First-principles data

AgAu2Al (P63/mmc); PET-OMat-S (machine-learned potential); ΔHf: -0.21 eV/atom
monoclinic W4Nb2TaTi (C2/m, #12); r2SCAN meta-GGA; volume: 16.6 Å^3/atom
Cs2AuAs (Cmcm); WC; calculated direct band gap: 0.917 eV
orthorhombic Al2V (Cmmm, #65); HSE12s; DOS near EF (about ±0.2 eV): 0.350 states/eV per atom; isotropic shear modulus μ (Hill approximation): 81.12 GPa; Young's modulus E in the Hill approximation: 202.8 GPa; ν_VRH: 0.250; polycrystalline longitudinal sound velocity: 7.735 km/s; shear sound speed (polycrystalline): 4.464 km/s
tetragonal CuTaHf (P4/mmm, #123); r2SCAN+rVV10; DOS near EF (about ±0.2 eV): 0.889 states/eV per atom
hexagonal In2CsRbSe4 (P-6m2, #187), at the lattice parameters of RbCsSc2Se4; r2SCAN meta-GGA; εs: 12.5
monoclinic Ta4Ti2N3 (Cm, #8); PET-OMAD-S (machine-learned potential) (remark: without LO-TO splitting); highest phonon wavenumber at q = 0 (without LO–TO splitting): 633 cm-1
orthorhombic AgPd2Sr2 (Immm, #71), +2.25% [010]/[100] shear strain; r2SCAN meta-GGA; DOS near EF (about ±0.2 eV): 0.307 states/eV per atom; E_strain: 1.347 meV per atom; stress in shear: 0.786 GPa